Computed values

crystal & space group & system & method & remark & result \\
\hline
ZrTiNO & R3m, #160 & Nb_Ti center, with 14.3% niobium & DFT (LDA) & - & near-Fermi-level density of states (DOS, window half-width ≈ 0.4 eV) 0.399 states/eV per atom \\
InBP2 & P3m1, #156 & - & DFT-PBEsol & - & near-Fermi-level density of states (DOS, window half-width ≈ 0.4 eV) 0.151 states/eV per atom \\
GeGa2Sb2Te7 & P3m1 & neutral Sb vacancy (site 2 of 2), 36-atom cell & DFT (LDA) & doubtful: the average over energy may be far from the value at the Fermi level itself, and can even change the other way & near-Fermi-level density of states (DOS, window half-width ≈ 0.4 eV) 0.339 states/eV per atom \\
Mn2P & P-62m & Se substituting for P (site 1 of 2), 11.1% Se & DFT-PBEsol & - & near-Fermi-level density of states (DOS, window half-width ≈ 0.4 eV) 0.907 states/eV per atom; near-E_F spin polarization 26.21 %; net magnetic moment of the simulation cell (spin only) 32.86 μ_B; maximum atom-resolved spin moment 2.750 μ_B \\
GaAl3N3P & P3m1, #156 & V_N⁰ center (next to 1 Al and 3 Ga), supercell of 32 atoms & DFT-PBE & - & near-Fermi-level density of states (DOS, window half-width ≈ 0.4 eV) 0.117 states/eV per atom \\
W3VS8 & Pmm2 & - & DFT (LDA) & - & near-Fermi-level density of states (DOS, window half-width ≈ 0.4 eV) 0.234 states/eV per atom \\
Ta5VC6 & P-3m1 & - & DFT (LDA) & - & near-Fermi-level density of states (DOS, window half-width ≈ 0.4 eV) 0.346 states/eV per atom \\
BaPd2As2 & P2/m & neutral Ba vacancy, 30-atom cell & DFT-PBEsol & - & near-Fermi-level density of states (DOS, window half-width ≈ 0.4 eV) 0.511 states/eV per atom \\
Hf2ZrTi2N5 & C2/m, #12 & Nb_Ti center, site fraction 1/6 & DFT-PBEsol & - & near-Fermi-level density of states (DOS, window half-width ≈ 0.4 eV) 0.373 states/eV per atom \\
PdPtGeSi & Pmn21 & - & DFT-PBEsol & - & near-Fermi-level density of states (DOS, window half-width ≈ 0.4 eV) 0.271 states/eV per atom; mixing energy relative to Pd2GeSi and Pt2GeSi in the Pmn21 structure -18.87 meV/atom \\
CuZnS2 & P-4m2, #115 & - & TPSS & - & near-Fermi-level density of states (DOS, window half-width ≈ 0.4 eV) 0.590 states/eV per atom \\
Hf3MoC4 & R-3m & - & DFT-PBE & - & near-Fermi-level density of states (DOS, window half-width ≈ 0.4 eV) 0.234 states/eV per atom \\
LiLaSnP2 & Pmmm, #47 & V_Sn⁰ center, supercell of 30 atoms & DFT (r2SCAN) & - & near-Fermi-level density of states (DOS, window half-width ≈ 0.4 eV) 0.291 states/eV per atom \\
YAl2 & Fd-3m, #227 & Lu_Y center, site fraction 1/8 & AM05 & doubtful & near-Fermi-level density of states (DOS, window half-width ≈ 0.4 eV) 0.501 states/eV per atom \\
NiAl2 & P-3m1, #164 & - & DFT-PBEsol & - & near-Fermi-level density of states (DOS, window half-width ≈ 0.4 eV) 0.436 states/eV per atom \\
MgMn6Sn5Ge & P6mm, #183 & - & DFT-PBEsol & - & near-Fermi-level density of states (DOS, window half-width ≈ 0.4 eV) 0.610 states/eV per atom; near-E_F spin polarization -24.91 %; maximum atom-resolved spin moment 2.314 μ_B; mixing energy relative to MgMn6Sn6 and MgMn6Ge6 in the P6/mmm structure 38.26 meV/atom \\
Zr2NbMoN4 & Pmm2, #25 & - & DFT (r2SCAN) & - & near-Fermi-level density of states (DOS, window half-width ≈ 0.4 eV) 0.373 states/eV per atom \\
Ga2Al2N3As & P3m1, #156 & Al_As⁰ center, supercell of 32 atoms & DFT-PBE & - & near-Fermi-level density of states (DOS, window half-width ≈ 0.4 eV) 0.157 states/eV per atom \\
Ag2Li4BiSb & P4/nmm, #129 & - & DFT-PBEsol & doubtful & near-Fermi-level density of states (DOS, window half-width ≈ 0.4 eV) 0.173 states/eV per atom \\
Zr2TiPdSi4 & Pm, #6 & - & DFT-PBE & - & near-Fermi-level density of states (DOS, window half-width ≈ 0.4 eV) 0.550 states/eV per atom \\
alpha-NiS & P63/mmc & (11-20) surface, 5.1 Å film & DFT-PBE & - & near-Fermi-level density of states (DOS, window half-width ≈ 0.4 eV) 0.838 states/eV per atom \\
TaNbWS6 & Cm, #8 & - & optB88-vdW & doubtful: the average over energy may be far from the value at the Fermi level itself, and can even change the other way & near-Fermi-level density of states (DOS, window half-width ≈ 0.4 eV) 0.385 states/eV per atom \\
V2N3 & P-3m1, #164 & - & DFT (LDA) & - & near-Fermi-level density of states (DOS, window half-width ≈ 0.4 eV) 0.467 states/eV per atom \\
NiSb2 & Pnnm, #58 & Sb_i⁰ center, supercell of 24 atoms & DFT-PBEsol & - & near-Fermi-level density of states (DOS, window half-width ≈ 0.4 eV) 0.452 states/eV per atom \\